First-principles data

| crystal | case | functional | remark | magnesium-25 quadrupole coupling constant eQV_zz/h [MHz] | asymmetry parameter η | local spin population from Voronoi analysis [electrons] |
|---|---|---|---|---|---|---|
| rock-salt magnesia | H–Na complex (H$_{\mathrm{i}}$–Na$_{\mathrm{Mg}}$), charge -1, spin 1/2, about C3v symmetry, nucleus: Mg with 6 O at 1.98 to 2.12 Å, 3.53 Å from the atom with the most spin, mean of 3 alike | HSE06 hybrid DFT | this charge is never the stable one | -7.32 | 0.01 | 0.003 |